Simulation summary

compound, symmetry, system, theory, remark, result
K2PdCl4, "P4/mmm, no. 123", +0.75% isotropic strain within the (001) plane, PET-OMAD-S+D3(BJ) (machine-learned potential), -, softest optical mode frequency at q = 0 (negative if unstable) 90.94 1/cm
Mg4GeBr4, "P-43m, no. 215", -, PET-OMat-S (machine-learned potential), -, softest optical mode frequency at q = 0 (negative if unstable) -73.09 1/cm
TaW3S8, Pmm2, -, GFN1-xTB (tight binding), -, softest optical mode frequency at q = 0 (negative if unstable) 20.88 1/cm
Co6AsP, "C2, no. 5", -, PET-OMat-S (machine-learned potential), -, softest optical mode frequency at q = 0 (negative if unstable) 75.01 1/cm
rocksalt ScSb, "Fm-3m, no. 225", uniaxially strained by +1% along [001], SevenNet-0 (machine-learned potential), -, softest optical mode frequency at q = 0 (negative if unstable) 126.4 1/cm
HfSnS4, -, 2D sheet, DFT-r2SCAN, -, softest optical mode frequency at q = 0 (negative if unstable) 48.98 1/cm
Sn2CGe, "P-4m2, no. 115", -, DFT (LDA), -, softest optical mode frequency at q = 0 (negative if unstable) 81.95 1/cm
TaRu3, "Pm-3m, no. 221", -, MACE-MPA-0 (machine-learned potential), -, softest optical mode frequency at q = 0 (negative if unstable) 68.31 1/cm
Al3SbAs2O12, "C2, no. 5", -, SevenNet-l3i5 (machine-learned potential), -, softest optical mode frequency at q = 0 (negative if unstable) 42.15 1/cm
TiSi2O6, "C2, no. 5", -, DFT-PBEsol, -, softest optical mode frequency at q = 0 (negative if unstable) 75.12 1/cm; mean high-frequency relative permittivity 2.885; direction-averaged n(0) 1.699
BiSbO4, Cmmm, -, DFT-PBE, -, softest optical mode frequency at q = 0 (negative if unstable) 79.74 1/cm
3R-MoS2, -, under 0.5 GPa pressure, GFN1-xTB (tight binding), doubtful: it relaxed to a cell whose proportions differ from the given one's by over 8%, softest optical mode frequency at q = 0 (negative if unstable) 240.9 1/cm